LAK + Landauer transport gives the Σ25 (534)[11-2] symmetric tilt grain boundary in fcc Rh (remark: the same calculation in r2SCAN missed its lab check) a Sharvin-corrected specific resistance of 0.376 fΩ m², an average electron reflection coefficient of 46.0 % and a Landauer–Büttiker conductance per unit area of 1.222 ×10¹⁵ S/m².